DFT results

NbSi2 (P6422, No. 181), (11-21) slab, outer planes as cut: NbSi/Si/NbSi2/NbSi at depths of 0.0/0.1/0.4/0.8 Å; optB88-vdW//rev-vdW-DF2 (remark: not checked against measurements); work function φ: 4.54 eV [experimental value: NbSi2 (P6222): work function 4.2 eV]
hydroxyl-covered monoclinic HfO2(-111) with OH densities of 2.3 nm⁻² (terminal) and 2.3 nm⁻² (bridging), C atom (bonded to 2 H, C and S) of intact adsorbed EtSH, at a coverage of 0.76/nm²; r²SCAN ΔSCF on r²SCAN+rVV10 geometries (remark: its lab check passed, but had no case like this); carbon 1s ionisation energy referred to the adsorbate-free surface's vacuum level after calibration against a single measured line: 290.45 eV
Ti3AlC–monoclinic HfO2–Ti3AlC junction with all three layers (001)-oriented, added O atom (bonded to 2 Hf at 2.04 to 2.09 Å and 1 Ti at 2.41 Å; 2.1 Å into the monoclinic HfO2(001) from the electrode's outer plane) at interstitial O (2.1 Å into the monoclinic HfO2(001) from the electrode's outer plane) in a stack; LAK ΔSCF on r²SCAN geometries (remark: atoms' shifts narrowly missed their lab check; one small model of the interface; includes a wider rearrangement of the stack; the stack's own moments are left out; the oxide's binding energies are probably too high); XPS binding energy of O 1s with respect to the Fermi level, calibrated to a single experimental line: 530.41 eV
amorphous MoO3 with 4.1 OH per nm² (a model of molybdenum's native oxide), reaction Hf(NMe2)4 → Hf(NMe2)3* + NMe2* (Hf(NMe2)4 = tetrakis(dimethylamido)hafnium) at a full inhibitor layer of acetic acid (bound by AcOH + OH* → C2H3O2* + H2O; 4.1 per nm²), 1.46 nm² cell; r²SCAN+rVV10 (remark: not checked against measurements; a lower path may exist; a structure isn't fully relaxed; from a constrained structure, not a true saddle; one patch of a glass that a learned potential made; other bonds change too; the reference layer relaxed to a lower form); ETS relative to the separated reactants: -1.12 eV; ΔETS, inhibited minus uninhibited surface, each at its best site: 0.13 eV
polar orthorhombic (Pca21) ZrO2 with Gd on 6.25% of the cation sites and compensating vacancies on 1.56% of the O sites, (001) film at -1% biaxial strain, one quasi-random Zr30Gd2O63 cell, lowest unconstrained path found for polarization reversal in 32 formula units; DFT (LDA) (remark: not checked against measurements); polarisation switching barrier: 16.6 meV per formula unit
anatase TiO2, Fe-on-Ti substitution, charge +1, spin 3/2, about D2d symmetry, nucleus: Fe with 6 O at 1.85 to 1.86 Å, part of the defect and with the most spin; r²SCAN on HSE06 geometries (remark: transition-metal guests' couplings missed their lab check; a lower, rearranged state exists; the orbital term is left out, and may be large); A_iso(⁵⁷Fe): -12.6 MHz; anisotropic ⁵⁷Fe hyperfine coupling constant b (A∥ = a + 2b): 0.01 MHz
gas-phase ion-pair formation e⁻ + IrCp(C2Me2)(CO) → IrCp(CO)⁻ + MeC≡CMe⁺ + e⁻, C2Me2: 2-butyne; PBE0-D3(BJ)//ωB97X-D3(BJ) (remark: not checked against measurements); 0 K thermochemical limit for the reaction: 10.18 eV
dried amorphous SiO2, with strained, exposed Si and 1.4 free OH per nm², reaction AsH3 → AsH2* + H* (opening one of the surface's Si-O bonds), 1.45 nm² cell; HSE06-D3(BJ)//r²SCAN+rVV10 (remark: not checked against measurements; one patch of a glass that a learned potential made; the slab has a lower form); reaction energy to the adsorbed products, relative to the separated reactants: -0.69 eV
gas-phase dissociative ionization e⁻ + GaMe2(Me-amd) → GaMe(Me-amd) + CH3⁺ + 2 e⁻, Me-amd: N,N'-dimethylacetamidinato; ωB97M-V//ωB97X-D3(BJ) (remark: not checked against measurements); 0 K thermochemical limit for the reaction: 13.07 eV
hydrogenated amorphous carbon (a-C:H) with 36% H (modelled as C96H54), one Ar atom, at one cell's bottleneck, centred 1.46 Å from the nearest atom of the undisturbed glass, closest contact Ar to H 1.93 Å, at the transition state; r²SCAN+rVV10 (remark: the glass is a bond-switching model); rigid-host harmonic ω_max of the guest: 380 cm⁻¹; 2nd highest harmonic frequency of the guest (host atoms fixed): 210 cm⁻¹
gas-phase reaction GaMe2(NH2) → GaMe2 + NH2; ωB97M-V//PBE0-D3(BJ) (remark: not checked against measurements); bond strength as the dissociation enthalpy at T = 298 K: 390.3 kJ mol⁻¹; Gibbs free energy of reaction at 298 K and 1 bar: 344 kJ mol⁻¹; Gibbs free energy of reaction at 500 K and 1 bar: 312 kJ mol⁻¹; Gibbs free energy of reaction at 700 K and 1 bar: 280 kJ mol⁻¹
amorphous indium gallium zinc oxide with an atomic ratio of In:Ga:Zn = 2:1:1, O atom (bonded to 1 In, 1 Ga and 2 Zn; 2.95 Å from the defect) at an O vacancy holding one H (charge -1; as H on metal; the missing O was bonded to 3 In and 1 Zn; nearest metals Zn at 1.9 Å, In at 2.2 Å, In at 2.2 Å, In at 2.8 Å and Zn at 3.5 Å); HSE06 on r²SCAN geometries (remark: such values missed their lab check; a learned potential made the glass; it may ionize in a larger cell; metals trap two of the electrons, and in HSE06 such forms are almost never as stable as charge +1); NQCC C_Q for ¹⁷O: 2.81 MHz
isolated neutral K–Lu diatomic system, most stable electronic state found; scalar-relativistic r²SCAN; splitting between the two lowest-energy electron configurations found (R = 1.3 Å): 0.29 eV; splitting between the two lowest-energy electron configurations found (R = 1.4 Å): 0.01 eV; splitting between the two lowest-energy electron configurations found (R = 1.5 Å): 0.02 eV; splitting between the two lowest-energy electron configurations found (R = 1.6 Å): 0.03 eV; splitting between the two lowest-energy electron configurations found (R = 1.8 Å): 0.09 eV; splitting between the two lowest-energy electron configurations found (R = 2 Å): 0.33 eV
reaction Ir(MeCp)* + H* → Ir* + MeCpH* on Ir(111), MeCpH: 1-methylcyclopentadiene; rev-vdW-DF2 (remark: the saddle is only one stage's, and another may be higher; a much lower path may exist; DFT didn't follow the whole path); TS Ir···C distance (bond cleavage): 2.09 angstrom; dTS(C-H), forming bond: 1.49 angstrom; modulus of the imaginary harmonic frequency of the transition structure on a rigid slab: 686 cm⁻¹; q_Bader(ads) at the TS: 0.05 e; zero-point energy correction to the forward activation energy: -0.07 eV
H3PO4 attack on an Al(OH)2(H2O)-NHAl(OH)2(H2O) cluster representing AlN with Al–N bond rupture in aqueous medium, 1 M etchant, 3 more waters treated explicitly, bond from the metal to the incoming group forms first; LC-ωPBE-D3(BJ)/SMD//B3LYP-D4 (remark: this method missed its lab check; includes the metal's uptake of water; the metal may hold too few waters; forms with a further bridge, which can be much lower, were left out); reactant-complex free energy at 25 °C, referenced to the free reactants: -17.4 kJ mol⁻¹; ΔG‡(TS1) vs. separated reactants (Al–O formation, 25 °C): -5.2 kJ mol⁻¹; G(intermediate) − G(separated reactants) at 25 °C (bond intact, new non-aqua ligand on the metal): -58.5 kJ mol⁻¹; Gibbs energy of the Al–N cleavage transition state (TS2) at 25 °C measured from the reactants at infinite separation: -1.3 kJ mol⁻¹; relative Gibbs energy of the post-reaction complex (25 °C, separated reactants as zero): -87.0 kJ mol⁻¹
the first transition state in the aqueous cleavage of the Si-N bond of Si(NH2)2F-NHSiH3 (a cluster model of silicon nitride) by water, no further explicit waters, etchant at 1 mol/L, associative path; at this point: Si-O forms and H transfer; ωB97M-V/SMD//B3LYP-D4; WBI of the Si–N bond to the leaving group: 0.79; net atomic charge of the silicon centre from intrinsic atomic orbitals: 1.84 e; leaving N atom charge (IAO): -1.19 e; Wiberg bond index (WBI) for the incipient Si–O bond: 0.25
pseudomorphic Al0.25Ga0.75N/GaN(0001), Ga atom (bonded to 4 N at 1.95 to 1.96 Å; 1.0 Å into the GaN from the interface at the Ga face (0001) of GaN) in a stack; HSE06 ΔSCF (remark: atoms' shifts narrowly missed their lab check; one small model of the interface; the alloy is an ordered stand-in); EB − ⟨EB⟩ for Ga 2p (average taken inside the GaN): 0.06 eV
F-terminated Si(100)-(2×1) (one F per dimer atom), etch step (*Si)2(*SiF)CF → the surface without it + CF2(g) (CF2 leaving, with its neighbour's F; C in place of the reacting Si atom), 1.18 nm² slab model; r²SCAN+rVV10 (remark: for the first to leave a perfect terrace); change in outward dipole moment per cell after the reaction step and removal of any gaseous product, relative to the surface before the step: 0.19 e Å
wurtzite AlN (P63mc), As migration by the vacancy mechanism, path: the lowest for long-range travel within one plane, on N's site, paired with a vacancy of N, charge +1; DFT (r2SCAN) (remark: a rival form or path lies close; not checked against measurements); migration volume (positive if pressure raises the barrier): 4.9 Å^3; rate of change of the diffusion barrier with equibiaxial tensile strain in the (001) plane: -17 meV/%; lowest (signed) strain coefficient of the migration energy among orientations, under uniaxial tension along [100]: -48 meV/%; maximum strain derivative of the migration barrier over orientations, uniaxial stress along [100] (tensile strain positive): 59 meV/%
thermal IrSi ALD on IrSi(011) (Si termination, b < a < c) with IrCl3 precursor followed by Si3H8 co-reactant, doses: 10 Pa for 2 s then 100 Pa for 10 s, with 5 s purges; a mean-field microkinetic model on optB88-vdW//rev-vdW-DF2 (worse than guessing on published processes) (remark: this model missed its lab check; growth from the precursor alone may be false; some by-products' volatility is assumed; saturation is unsure, as dense layers rebuild the surface; unlimited, CVD-like growth from an endless supply of gas, off the film's composition; the amount may depend on the film's assumed reach); net number of Ir atoms deposited per unit area per cycle at 300 °C: 91 atoms/nm²; net number of Si atoms deposited per unit area per cycle at 300 °C: 150 atoms/nm²
pristine Cu(111), band of the skeletal bend at CH bonded to two C (mixed with the skeletal bend at CH bonded to two C and Cu; skeletal bend at C bonded to two C and N; the highest in wavenumber of 5 such; one mode per cell) at the reacting site after the step aniline → NHPh* + H* (aniline dissociates at a bond to H), A_cell = 0.9 nm²; r²SCAN+rVV10 (remark: the product may have lower forms); participation of the named motion in the band: 38 %
Si-N bond scission by aqueous HF in SiF3-NH2 (a model cluster for Si3N4), 1 M etchant, 3 more waters treated explicitly, associative channel, distinct from the lowest-lying path found; ωB97M-V/C-PCM//B3LYP-D4 (remark: this method missed its lab check; a structure keeps a stray imaginary mode; ωB97M-V's Si-N barriers are far below those from measured etch rates); Gibbs free energy barrier at 25 °C (largest rise from the reactants or any preceding minimum): 75.9 kJ mol⁻¹
cleavage of the Ga–O bond in the Ga(OH)2(H2O)–OIn(OH)2(H2O) cluster (a model of In, Ga, Zn or Sn oxide, e.g. IGZO or ITO) by aqueous HCl, extra explicit H2O: 3, etchant: 1 mol/L, preassociated, pathway: metal binds incoming ligand first; r²SCAN-D4/SMD//B3LYP-D4 (remark: this method missed its lab check; the vibrations don't confirm a saddle; includes the metal's uptake of water; the metal may hold too few waters; forms with a further bridge, which can be much lower, were left out); ΔG‡(TS1) vs. separated reactants (Ga–Cl formation, 25 °C): -68.2 kJ mol⁻¹
CH3CH(CH3)NH_ads → CH3CH(CH3)N_ads + H_ads on aluminum-terminated theta-phase CuAl2(001); harmonic transition-state theory on RPBE//rev-vdW-DF2; log10 of the forward rate constant in s⁻¹ at 200 °C: 1.1; log10 of the forward rate constant in s⁻¹ at 300 °C: 3.2; log10 of the forward rate constant in s⁻¹ at 400 °C: 4.7; log₁₀(k_−1/s⁻¹), reverse step, per site with θ = 1 for each reacting adsorbate, T = 300 °C: 0.7